Simulation summary

Calculations on an ordered alloy with Bi substituting for 1 of 16 W atoms in wolfram (W) (Im3̄m) (W₁₅Bi cell in Pm-3m, no net charge, uniaxial-stress tension in [100], other stress components zero) with r²SCAN yield an elastic strain energy per atom under a tensile strain of 1% of 1.6 meV/atom, an elastic strain energy per atom under a tensile strain of 2.5% of 9.7 meV/atom, an elastic strain energy per atom under a tensile strain of 5% of 35.9 meV/atom, an elastic strain energy per atom under a tensile strain of 7.5% of 74.7 meV/atom, an elastic strain energy per atom under a tensile strain of 10% of 122.2 meV/atom and an elastic strain energy per atom under a tensile strain of 12.5% of 173.9 meV/atom. Calculations on an ordered alloy with B substituting for 1 of 8 Al atoms in aluminium nitride (AlN) (P6₃mc) (wurtzite-type, uncharged Al₇BN₈ cell in space group P3m1, [0001] tensile loading with all other stresses relaxed to zero) with r²SCAN (remark: the structure may change to another form before the highest stress) yield an elastic strain energy per atom under a tensile strain of 19.1% of 249.2 meV/atom, an elastic strain energy per atom under a tensile strain of 20.3% of 274.3 meV/atom and an elastic strain energy per atom under a tensile strain of 21.6% of 298.0 meV/atom. Calculations on hexagonal tungsten monocarbide (WC) (P6̄m2) (WC structure, strained along the (101̄0) normal, in-plane lattice vectors fixed) with r²SCAN yield an elastic strain energy per atom under a tensile strain of 18% of 542.1 meV/atom, an elastic strain energy per atom under a tensile strain of 21% of 688.6 meV/atom, an elastic strain energy per atom under a tensile strain of 24% of 835.7 meV/atom and an elastic strain energy per atom under a tensile strain of 27% of 977.3 meV/atom. With r²SCAN, we obtain for CdSe (F-43m) (in tension along [100], other stresses relaxed) an elastic strain energy per atom under a tensile strain of 1% of 0.2 meV/atom, an elastic strain energy per atom under a tensile strain of 2.5% of 1.4 meV/atom, an elastic strain energy per atom under a tensile strain of 5% of 6.0 meV/atom, an elastic strain energy per atom under a tensile strain of 7.5% of 14.0 meV/atom, an elastic strain energy per atom under a tensile strain of 10% of 25.7 meV/atom and an elastic strain energy per atom under a tensile strain of 12.5% of 41.5 meV/atom. With r²SCAN, we obtain for Mo3Si (Pm-3n) (Cr3Si-type structure, in shear on (001) along [010], other stresses relaxed) an energy increase ΔE relative to the unsheared crystal at 21% shear strain of 218.6 meV/atom, an energy increase ΔE relative to the unsheared crystal at 24.5% shear strain of 285.2 meV/atom and an energy increase ΔE relative to the unsheared crystal at 28% shear strain of 355.7 meV/atom. With r²SCAN, we obtain for Pd2Al3 (P-3m1) (D513 structure, in shear on (11-20) along [0001], other stresses relaxed) (remark: the indices depend on the axes' setting, which may be turned 180° about c from the usual one) an energy increase ΔE relative to the unsheared crystal at 18.4% shear strain of 105.7 meV/atom, an energy increase ΔE relative to the unsheared crystal at 19.2% shear strain of 114.1 meV/atom and an energy increase ΔE relative to the unsheared crystal at 21% shear strain of 124.7 meV/atom. Calculations on tetragonal iridium dioxide (IrO₂) (P4₂/mnm) (rutile-type, [001] shear of (010) planes, otherwise stress-free) with r²SCAN (remark: run without spin, though a magnetic state lies lower at the highest stress) yield an energy increase ΔE relative to the unsheared crystal at 21% shear strain of 172.9 meV/atom, an energy increase ΔE relative to the unsheared crystal at 24.5% shear strain of 235.2 meV/atom, an energy increase ΔE relative to the unsheared crystal at 28% shear strain of 306.3 meV/atom, an energy increase ΔE relative to the unsheared crystal at 31.5% shear strain of 384.9 meV/atom, an energy increase ΔE relative to the unsheared crystal at 35% shear strain of 471.5 meV/atom and an energy increase ΔE relative to the unsheared crystal at 38.5% shear strain of 564.7 meV/atom. Calculations on InAs (F-43m) (in uniaxial strain normal to (111), lateral lattice held) with r²SCAN yield an elastic strain energy per atom under a tensile strain of 1.2% of 1.4 meV/atom, an elastic strain energy per atom under a tensile strain of 3% of 8.4 meV/atom, an elastic strain energy per atom under a tensile strain of 6% of 32.1 meV/atom, an elastic strain energy per atom under a tensile strain of 9% of 68.6 meV/atom, an elastic strain energy per atom under a tensile strain of 12% of 114.8 meV/atom and an elastic strain energy per atom under a tensile strain of 15% of 166.8 meV/atom. With r²SCAN, we obtain for tetragonal silicon dioxide (SiO₂) (P4₁2₁2) (α-cristobalite structure, tension along [110] under uniaxial stress) (remark: the structure may change to another form before the highest stress; past the first instability in r2SCAN) an elastic strain energy per atom under a tensile strain of 22.5% of 164.5 meV/atom, an elastic strain energy per atom under a tensile strain of 25% of 212.8 meV/atom, an elastic strain energy per atom under a tensile strain of 27.5% of 268.9 meV/atom, an elastic strain energy per atom under a tensile strain of 30% of 332.8 meV/atom, an elastic strain energy per atom under a tensile strain of 32.5% of 404.7 meV/atom and an elastic strain energy per atom under a tensile strain of 35% of 484.5 meV/atom. With r²SCAN, we obtain for cubic lithium fluoride (LiF) (Fm3̄m) (under uniaxial tension along [111], all other stress components relaxed) (remark: past the first instability in r2SCAN) an elastic strain energy per atom under a tensile strain of 47.5% of 612.6 meV/atom, an elastic strain energy per atom under a tensile strain of 50% of 664.3 meV/atom, an elastic strain energy per atom under a tensile strain of 52.5% of 716.5 meV/atom, an elastic strain energy per atom under a tensile strain of 55% of 769.1 meV/atom and an elastic strain energy per atom under a tensile strain of 57.5% of 821.8 meV/atom. With r²SCAN, we obtain for cubic ruthenium metal (Ru) (Fm3̄m) (pure shear stress on the (110) plane in the [11̄0] direction) (remark: past the first instability in r2SCAN) an energy increase ΔE relative to the unsheared crystal at 29.8% shear strain of 470.0 meV/atom and an energy increase ΔE relative to the unsheared crystal at 31.5% shear strain of 512.1 meV/atom. With r²SCAN, we obtain for cubic gallium(III) antimonide (GaSb) (F4̄3m) (under uniaxial tension along [100], all other stress components relaxed) an elastic strain energy per atom under a tensile strain of 15% of 128.9 meV/atom, an elastic strain energy per atom under a tensile strain of 17.5% of 172.6 meV/atom, an elastic strain energy per atom under a tensile strain of 20% of 220.6 meV/atom, an elastic strain energy per atom under a tensile strain of 22.5% of 271.7 meV/atom, an elastic strain energy per atom under a tensile strain of 25% of 324.9 meV/atom and an elastic strain energy per atom under a tensile strain of 27.5% of 379.6 meV/atom.